crystal, symmetry, case, method, remark, formation energy E_f [eV]
ordered In0.75Ga0.25Te0.25Se0.75, "Pmn2_1, orthorhombic", "neutral Ga antisite on the Se site (Ga_Se) (site 3 of 3), 32-atom cell, from the pure elements", DFT (LDA), doubtful: it includes the strain energy of another functional's geometry, 2.8
BaIrSbO6, "P312, trigonal", "neutral O monovacancy (V_O), 27-atom cell, from the pure elements", DFT-PBEsol, -, 2.9
BiTaO4, "Pnc2, orthorhombic", "neutral Ta monovacancy (V_Ta), 24-atom cell, from the pure elements", DFT (LDA), doubtful: it includes the strain energy of another functional's geometry, 14.6
Sr2ScTiO6, "C2/m, monoclinic", "neutral native O interstitial (O_i), 30-atom cell, from the pure elements", DFT-r2SCAN, -, 0.4
InGa5AlSb7, Cm, "neutral Sb vacancy (site 5 of 7), 42-atom cell, from the pure elements", DFT (LDA), doubtful: it includes the strain energy of another functional's geometry, 2.2
TiHf2NbC4, "R3m, rhombohedral", "neutral Ti antisite on the Nb site (Ti_Nb), 32-atom cell, from the pure elements", DFT-HSE06, doubtful: it includes the strain energy of another functional's geometry, -0.5
RuFeTe4, "P2/m, monoclinic", "neutral Ru monovacancy (V_Ru), 24-atom cell, from the pure elements", r²SCAN+rVV10, -, 1.9
Ca2Mg5Y, "I4/mmm, tetragonal", "neutral interstitial H atom (H_i), 32-atom cell, from the pure elements", DFT-r2SCAN, -, -0.6